Computed values

Crystal; Space group; Functional; Result
La2PZn; Cmcm; r2SCAN+rVV10; "mean Bader charge (La) 1.45 e; mean Bader charge (Zn) -1.10 e; mean Bader charge (P) -1.81 e"
PrZn11; I41/amd; r2SCAN meta-GGA; "mean Bader charge (Pr) 1.45 e; mean Bader charge (Zn) -0.13 e"
Ca2Zn5Ga3; Ibam; r2SCAN meta-GGA; "mean Bader charge (Ca) 1.40 e; mean Bader charge (Zn) -0.27 e; mean Bader charge (Ga) -0.48 e"
Al3RhTi12; P4/mmm; r2SCAN meta-GGA; "mean Bader charge (Ti) 0.55 e; mean Bader charge (Rh) -2.43 e; mean Bader charge (Al) -1.38 e"
NbO8P2Rb; P21/c; r2SCAN meta-GGA; "mean Bader charge (Rb) 0.92 e; mean Bader charge (Nb) 2.91 e; mean Bader charge (P) 3.90 e; mean Bader charge (O) -1.45 e"
CoNi2Sn4; C2/m; r2SCAN meta-GGA; "mean Bader charge (Co) -0.41 e; mean Bader charge (Ni) -0.40 e; mean Bader charge (Sn) 0.30 e"
Si2Sn5Sr4; P2/m; r2SCAN meta-GGA; "mean Bader charge (Sr) 1.36 e; mean Bader charge (Sn) -0.74 e; mean Bader charge (Si) -0.87 e"
Cs2LiPuCl6; Fm-3m; r2SCAN+U; "mean Bader charge (Cs) 0.88 e; mean Bader charge (Li) 0.92 e; mean Bader charge (Pu) 2.04 e; mean Bader charge (Cl) -0.79 e"
Al2NbTa; P4/mmm; r2SCAN meta-GGA; "mean Bader charge (Ta) -0.36 e; mean Bader charge (Nb) 0.10 e; mean Bader charge (Al) 0.13 e"
FePPdSr; P4/nmm; r2SCAN meta-GGA; "mean Bader charge (Sr) 1.39 e; mean Bader charge (Fe) 0.49 e; mean Bader charge (Pd) -0.60 e; mean Bader charge (P) -1.28 e"
V4Mo3Ir; P4/mmm; r2SCAN meta-GGA; "mean Bader charge (V) 0.84 e; mean Bader charge (Mo) -0.47 e; mean Bader charge (Ir) -1.97 e"
CaY2Rh3; P4/mmm; r2SCAN meta-GGA; "mean Bader charge (Ca) 1.29 e; mean Bader charge (Y) 1.60 e; mean Bader charge (Rh) -1.50 e"